DFT results

Within r²SCAN, Sc2BC2 (I4/mmm) is found to have an RMS Fermi speed of 0.45 ×10⁶ m/s, a density of states at the Fermi level for both spins of 0.34 per eV per atom, an electron-phonon coupling strength of 0.31, a transport e-ph coupling strength (λtr) of 0.35, an energy below which phonons contribute 50% of the transport coupling constant λtr of 40 meV and a phonon energy ħω below which 50% of the resistivity ρ(77 K) arises of 27 meV.

Hole carriers in La₆MoO₁₂ (R-3) was studied in HSE06 with spin–orbit coupling (remark: The holes are so heavy that they may hop rather than move in bands, which the calculation assumes), where its highest power factor normalised by the relaxation time at 300 K equals 16 ×10¹⁰ W/(m K² s), its highest power factor normalised by the relaxation time at 600 K equals 17 ×10¹⁰ W/(m K² s) and its highest power factor normalised by the relaxation time at 900 K equals 15 ×10¹⁰ W/(m K² s).

ordered CuAlTe₀.₅S₁.₅ (C2) was studied in r²SCAN, where its percent expansion of the a axis for 1% volume expansion equals 0.30, its Δb/b (%) per 1% ΔV/V equals 0.33 and its % change in c per 1% change in cell volume equals 0.38.

sodium peroxydisulfate (Na₂S₂O₈) (P-1) was studied in r²SCAN, where its vibrational free energy at 50 K equals 88 meV atom⁻¹, its vibrational free energy at 100 K equals 86 meV atom⁻¹, its vibrational free energy at 200 K equals 76 meV atom⁻¹, its vibrational free energy at 298 K equals 58 meV atom⁻¹, its vibrational free energy at 600 K equals -27 meV atom⁻¹ and its vibrational free energy at 1000 K equals -191 meV atom⁻¹.

Ba₂ZnSe₃ (Pnma) was studied in r2SCAN and r2SCAN+rVV10, where its static relative permittivity equals 12.3.

Within r2SCAN with spin–orbit coupling, electrons in Ag2CdSiTe3S (Cm) (remark: The undoped crystal's own electrons and holes change the coefficient by 10 μV/K or more up to 10¹⁸ per cm³ at 900 K, and the second set's often at heavier doping and lower temperature too. Those values hang on the gap, and on giving electrons and holes the same relaxation time. r2SCAN usually makes a gap too narrow. HSE06 gives these bands a gap of 1.13 eV) is found to have a maximum power factor per unit relaxation time (PF/τ) for Seebeck magnitudes ≥ 100 μV/K at 300 K of 1.4 ×10¹⁰ W/(m K² s), a maximum power factor per unit relaxation time (PF/τ) for Seebeck magnitudes ≥ 100 μV/K at 600 K of 8.3 ×10¹⁰ W/(m K² s) and a maximum power factor per unit relaxation time (PF/τ) for Seebeck magnitudes ≥ 100 μV/K at 900 K of 25 ×10¹⁰ W/(m K² s).

Within r²SCAN, CdZn7Se8 (F-43m) is found to have a bandgap at 300 K computed with the r²SCAN functional of 1.52 eV.

CuInZrSe₂S (Cmcm) was studied in r²SCAN, where its electron polaron coupling constant α equals 1.03, its polaron binding energy for electrons equals 21 meV, its e⁻ polaron eff. mass equals 0.50 m_0, its Fröhlich electron-phonon coupling parameter for holes equals 0.770, its polaronic binding energy of a hole equals 16 meV and its polaron mass for holes equals 0.28 m_0.